r2SCAN+rVV10 predicts that GaBi5 [C2/c] (at 6 GPa) has a N(E) within ~0.4 eV of EF of 0.419 states/eV per atom. DFT-PBEsol gives SrNdPd2As2 [Imm2] a N(E) within ~0.4 eV of EF of 1.239 states/eV per atom, a spin polarisation of the electronic states near the Fermi level of 64.22 % and a highest spin moment of any atom of 3.197 μ_B. DFT-PBEsol predicts that Ir2ZnAl [P4/mmm] (remark: doubtful) has a N(E) within ~0.4 eV of EF of 0.311 states/eV per atom. DFT-PBEsol predicts that RhCoRu2Ni2 [Cm] has a N(E) within ~0.4 eV of EF of 1.436 states/eV per atom, a spin polarisation of the electronic states near the Fermi level of -7.22 % and a highest spin moment of any atom of 1.363 μ_B. SG4 predicts that Cr3FeCo4 [Pmm2] has a N(E) within ~0.4 eV of EF of 1.082 states/eV per atom. DFT (r2SCAN) gives Sc7BiO4S8 [I4mm] (remark: doubtful: the average over energy may be far from the value at the Fermi level itself, and can even change the other way) a N(E) within ~0.4 eV of EF of 0.112 states/eV per atom. DFT (LDA) gives Ta2NbWSe8 [Pmm2] a N(E) within ~0.4 eV of EF of 0.597 states/eV per atom. MS-B86bl predicts that Ag8CuBi3 [P3m1] (remark: doubtful) has a N(E) within ~0.4 eV of EF of 0.356 states/eV per atom.